Calculated properties

Task: estimate the PBEsol + Boltzmann transport with a constant mean free path result for Al$_{2}$Ag$_{3}$La (No. 191) (relaxed using the r2SCAN functional) (remark: the same calculation in r2SCAN missed its lab check).
Answer: apparent carrier density from the size of the mean Hall coefficient at 295 K 2.96 ×10²² cm⁻³ and Hall mobility at 295 K per nm of mean free path 1.47 cm²/(V s)

Q: What does B3LYP-D4/C-PCM give for the transition state in the aqueous oxidation of the Si-Si bond of Si(OH)3-SiH3 (a cluster model of silicon) by Br2 (3 further explicit waters, etchant at 1 mol/L, one-step oxidation; at this point: 2 Si-Br bonds form, Si-Si breaks and Br-Br breaks)?
A: The Si-Si distance (bond to the leaving group) is 2.540 Å, the magnitude of the imaginary frequency is 156 cm-1, the Si-Br distance (forming bond) is 3.022 Å and the angle between the forming bond and the bond to the leaving group is 62 degrees.

Task: estimate the HSE06 hybrid DFT result for an interstitial O2 molecule in amorphous In-Ga-Zn oxide (In:Ga:Zn = 1:1:2) (at a site beside a void where it rests at charge 0 as a triplet O2 molecule, with O bonded to no metal, and O bonded to no metal, Fermi level at the conduction band minimum, against O2 gas) (remark: a learned potential made the glass; not checked against measurements, and a related check on crystals missed; without dispersion; one site in one model; includes a lasting rearrangement of the glass).
Answer: formation energy (charge -2) -0.74 eV

Q: What does B2GP-PLYP-D3(BJ)//ωB97X-D3(BJ) give for the gas-phase dissociation GaH2(NHMe) → GaH2 + NHMe (remark: not checked against measurements)?
A: The bond dissociation energy at 0 K is 3.74 eV.